{"formula": "NbAlMo(11-20) surface", "sg": "P3m1", "case": "4.5 Å thick film", "xc": "r2SCAN+SOC", "average DOS within approximately ±0.2 eV of the Fermi level [states/eV per atom]": 1.014}
{"formula": "Zn₂Al₃CrS₈", "sg": "R-3m", "xc": "r2SCAN+rVV10", "net magnetization [Bohr magnetons per atom]": 0.21}
{"formula": "BeCdZnSe₃(11-20) surface", "sg": "P3m1", "case": "4.0 Å thick film", "xc": "r2SCAN meta-GGA", "CBM depth below vacuum [eV]": 3.32}
{"formula": "A15 Nb₃Sb", "case": "arsenic on the antimony site (As_Sb), site fraction 1/8", "xc": "PET-MAD-S 1.6 (machine-learned potential)", "ΔE_sub [eV]": -0.22}
{"formula": "BiSbTe₃", "case": "tin on the antimony site (Sn_Sb) in a sheet, site fraction 1/4", "xc": "HSE06 hybrid DFT", "remark": "doubtful", "E_vac − EF [eV]": 5.10}
{"formula": "delta′-dititanium nitride(100) surface", "sg": "I4₁/amd", "case": "8.2 Å thick film", "xc": "AM05", "E_vac − EF [eV]": 2.72}
{"formula": "Pb₃S₂Se", "sg": "P-3m1", "xc": "HSE06 hybrid DFT", "calculated band gap [eV]": 0.73}
{"formula": "Sb", "sg": "Im-3m", "xc": "r2SCAN meta-GGA", "average DOS within approximately ±0.4 eV of the Fermi level [states/eV per atom]": 0.630}